Task: estimate the MACE-MPA-0 (machine-learned potential) result for TiNbGe [P$\bar{6}$2m].
Answer: heat of formation -0.6 eV per atom

Q: What does PET-OMat-S+D3(BJ) (machine-learned potential) give for ScGaIn$_{2}$N$_{4}$ [Pm]?
A: The heat of formation is -0.6 eV per atom.